Calculated properties

## ZnTiF6 (space group Fm-3m)
HSE06 results
calculated band gap: 6.86 eV

## Ba3ZnO4 (space group R-3c)
r2SCAN+D4 results
average volume per atom: 18.5 Å³ per atom

## disilver telluride (space group P6$_{3}$/mmc)
r2SCAN results
minimum optical phonon frequency ω$_{min}$ at the Γ point (imaginary modes negative): 13.28 cm^-1

## Mg$_{4}$ZnS$_{3}$Se$_{2}$ (space group R3m), -1% equibiaxial strain in (0001)
r2SCAN results
static ε$_{r}$: 6.9